First-principles data

crystal	case	functional	remark	result
a-HfO2 with an OH site density of 6.7 sites/nm²	reaction [C4H9S]* + Hf(MeCp)2Me2 → Me* + [C4H9S]Hf(MeCp)2Me (Hf(MeCp)2Me2 = dimethylbis(methylcyclopentadienyl)hafnium) at a full inhibitor layer of butanethiol (bound by BuSH + OH* → C4H9S* + H2O; 3.3 per nm²), less one molecule per cell,, 1.19 nm² cell, gas at 10 Pa	transition-state theory on HSE06-D3(BJ)//r²SCAN+rVV10	not checked against measurements; one patch of a glass that a learned potential made; with estimated vibrations	decadic logarithm of the rate coefficient in s⁻¹ for reaction out of the adsorbed state at 250 °C -0.7
bare Mo(110)	reaction Mo(CO)6 → Mo(CO)6* (between the inhibitors) at a full inhibitor layer of 2,2,6,6-tetramethyl-3,5-heptanedione (enol) (bound by Hthd → C11H19O2* + ½ H2; 1.3 per nm²), 1.54 nm² cell, gas at 10 Pa	transition-state theory on optB88-vdW//r²SCAN+rVV10	not checked against measurements; from a constrained structure, not a true saddle; the top may be a constrained point on the way into the layer; with estimated vibrations	decadic logarithm of the rate coefficient in s⁻¹ for reaction out of the adsorbed state at 250 °C 11.6
amorphous Si3N4 with 4.3×10¹⁴ cm⁻² NH2 and 4.3×10¹⁴ cm⁻² NH	reaction [C2H3O2]* + RuCp2 → C5H5* + [C2H3O2]Ru(C5H5) (RuCp2 = bis(cyclopentadienyl)ruthenium) at a full inhibitor layer of acetic acid (bound by AcOH + NH2* → C2H3O2* + NH3; 4.3 per nm²), less one molecule per cell,, 1.16 nm² cell, gas at 10 Pa	transition-state theory on rev-vdW-DF2//r²SCAN+rVV10	not checked against measurements; from a constrained structure, not a true saddle; its edge-sharing tetrahedra may be unusually reactive; one patch of a glass that a learned potential made; the slab has a lower form; with estimated vibrations	decadic logarithm of the rate coefficient in s⁻¹ for reaction out of the adsorbed state at 250 °C -33.0
clean C54-TiSi2(001) surface	reaction [C4H9S]* + Ru(tmm)(CO)3 → [C4H9S]Ru(tmm)(CO)2* + CO (Ru(tmm)(CO)3 = tricarbonyl(trimethylenemethane)ruthenium) at a full inhibitor layer of butanethiol (bound by BuSH → C4H9S* + H*; 5.1 per nm²), 1.57 nm² cell, gas at 10 Pa	transition-state theory on rev-vdW-DF2//r²SCAN+rVV10	not checked against measurements; a structure isn't fully relaxed; from a constrained structure, not a true saddle; the slab has a lower form; with estimated vibrations	decadic logarithm of the rate coefficient in s⁻¹ for reaction out of the adsorbed state at 250 °C -33.4
bare (0001) face of ruthenium	reaction [C4H9N]H* + HfCl4 → [C4H9N]HfCl3* + HCl at a full inhibitor layer of butylamine (bound by BuNH2 → C4H10N* + ½ H2; 2.5 per nm²), 1.57 nm² cell, gas at 10 Pa	transition-state theory on rev-vdW-DF2//r²SCAN+rVV10	not checked against measurements; from a constrained structure, not a true saddle; the products lie above the transition state; with estimated vibrations	decadic logarithm of the rate coefficient in s⁻¹ for reaction out of the adsorbed state at 250 °C -2.3
hydroxylated monoclinic ZrO2(-111) with 4.5 bridging OH nm⁻²	reaction [C6H6N]* + Ru(EtCp)2 → EtCp* + [C6H6N]Ru(EtCp)* (Ru(EtCp)2 = bis(ethylcyclopentadienyl)ruthenium) at a full inhibitor layer of aniline (bound by aniline + OH* → C6H6N* + H2O; 2.3 per nm²), 1.33 nm² cell, gas at 10 Pa	transition-state theory on optB88-vdW//r²SCAN+rVV10	not checked against measurements; from a constrained structure, not a true saddle; with estimated vibrations	decadic logarithm of the rate coefficient in s⁻¹ for reaction out of the adsorbed state at 250 °C -5.6
amorphous SiO2 with 4.1 OH per nm²	reaction [C2H3O2]* + WCl5 → Cl* + [C2H3O2]WCl4 at a full inhibitor layer of acetic acid (bound by AcOH + OH* → C2H3O2* + H2O; 3.4 per nm²), less one molecule per cell,, 1.45 nm² cell, gas at 10 Pa	transition-state theory on optB88-vdW//r²SCAN+rVV10	not checked against measurements; an unconfirmed saddle; one patch of a glass that a learned potential made; the slab has a lower form; with estimated vibrations	decadic logarithm of the rate coefficient in s⁻¹ for reaction out of the adsorbed state at 400 °C 0.7
TiN (100), bare	reaction [C5H7O2]* + Ru(C6H6)(chd) → [C5H7O2]Ru(C6H6)* + chd (Ru(C6H6)(chd) = (benzene)(1,3-cyclohexadiene)ruthenium) at a full inhibitor layer of acetylacetone (enol) (bound by Hacac → C5H7O2* + ½ H2; 3.4 per nm²), less one molecule per cell,, 1.78 nm² cell, gas at 10 Pa	transition-state theory on optB88-vdW//r²SCAN+rVV10	not checked against measurements; a higher saddle may lie on the way; from a constrained structure, not a true saddle; its electronic state is in doubt; with estimated vibrations	decadic logarithm of the rate coefficient in s⁻¹ for reaction out of the adsorbed state at 250 °C -15.5
amorphous Al2O3 with 7.2 OH per nm²	reaction MoO2Br2 → MoO2Br* + Br* at a full inhibitor layer of acetylacetone (enol) (bound by Hacac + OH* → C5H7O2* + H2O; 3.6 per nm²), less one molecule per cell,, 1.11 nm² cell, gas at 10 Pa	transition-state theory on rev-vdW-DF2//r²SCAN+rVV10	not checked against measurements; from a constrained structure, not a true saddle; one patch of a glass that a learned potential made; the slab has a lower form; with estimated vibrations	decadic logarithm of the rate coefficient in s⁻¹ for reaction out of the adsorbed state at 400 °C 4.9
bare (110) face of tungsten	reaction HfI4 → HfI3* + I* at a full inhibitor layer of (dimethylamino)trimethylsilane (bound by SiMe3(NMe2) → SiC5H14N* + ½ H2; 2.0 per nm²), 1.48 nm² cell, gas at 10 Pa	transition-state theory on optB88-vdW//r²SCAN+rVV10	not checked against measurements; from a constrained structure, not a true saddle; the inhibitors move aside, over an unknown barrier; the rate leaves out the wait in a deeper state, so may be far too fast; the top may be a constrained point on the way into the layer; with estimated vibrations	decadic logarithm of the rate coefficient in s⁻¹ for reaction out of the adsorbed state at 250 °C 11.6
a-TiO2 with an OH site density of 4.1 sites/nm²	reaction O-H* + MoO2Cl2 → O-MoO2Cl* + HCl at a full inhibitor layer of ethanol (bound by EtOH + OH* → C2H5O* + H2O; 4.1 per nm²), less one molecule per cell,, 1.46 nm² cell, gas at 10 Pa	transition-state theory on ωB97M-V//r²SCAN+rVV10	not checked against measurements; from a constrained structure, not a true saddle; one patch of a glass that a learned potential made; the products lie above the transition state; with estimated vibrations	decadic logarithm of the rate coefficient in s⁻¹ for reaction out of the adsorbed state at 400 °C 4.6
bare (111) face of copper	reaction RuO4 → RuO4* (between the inhibitors) at a full inhibitor layer of butylphosphonic acid (bound by BuPO3H2 → PC4H10O3* + ½ H2; 5.4 per nm²), less one molecule per cell,, 1.48 nm² cell, gas at 10 Pa	transition-state theory on optB88-vdW//r²SCAN+rVV10	not checked against measurements; from a constrained structure, not a true saddle; the adsorbed precursor is ionized, so this holds only at about one per cell; the inhibitors move aside, over an unknown barrier; the reference layer relaxed to a lower form; the top may be a constrained point on the way into the layer; with estimated vibrations	decadic logarithm of the rate coefficient in s⁻¹ for reaction out of the adsorbed state at 250 °C 4.3
Si0.5Ge0.5(100)-(2×1), with one H on each dimer atom	reaction Ge-H* + SiH2Cl2 → Ge-SiH2Cl* + HCl, 1.22 nm² cell, gas at 10 Pa	transition-state theory on HSE06-D3(BJ)//r²SCAN+rVV10	r2SCAN+rVV10 missed its lab check on sticking probabilities; one random arrangement of the alloy; with estimated vibrations	decadic logarithm of the rate coefficient in s⁻¹ for reaction out of the adsorbed state at 250 °C -3.7
H-passivated Si(100)-2×1 with each dimer atom bonded to one H	reaction Si(nPr)(OMe)3 → Si(nPr)(OMe)2* + OMe* (opening one of the surface's Si-Si bonds; Si(nPr)(OMe)3 = trimethoxy(propyl)silane), 1.18 nm² cell, gas at 10 Pa	transition-state theory on optB88-vdW//r²SCAN+rVV10	r2SCAN+rVV10 missed its lab check on sticking probabilities; with estimated vibrations	decadic logarithm of the rate coefficient in s⁻¹ for reaction out of the adsorbed state at 250 °C -6.5